Simulation summary

o-hafnium oxide (Pca2₁, No. 29), Mg_Hf
functional: DFT (r2SCAN)
remark: the host may rearrange around Mg_Hf(0)
metastable transition level above valence band (0/-1): 0.16 eV